Calculated properties

[WC] orthorhombic P2PdRb2 [No. 63], neutral P self-interstitial (P_i), cell size N_atoms = 30: net spin magnetic moment per cell = 1 μ_B, largest atomic spin magnetic moment = 0.160 μ_B
[HSE03] cubic magnesium silicide, Co substitutional on Mg (Co_Mg), 1 out of 16 (remark: doubtful): net spin magnetic moment per cell = 3 μ_B, largest atomic spin magnetic moment = 2.303 μ_B
[r2SCAN meta-GGA] Zn3CdS4 [Pm]: average electron effective mass = 0.19 m_e
[HISS] Cd3AsCl2Br [Pm], neutral Cl vacancy (2-fold site), 28-atom cell (remark: doubtful): computed width of the largest electronic gap close to E_F = 1.065 eV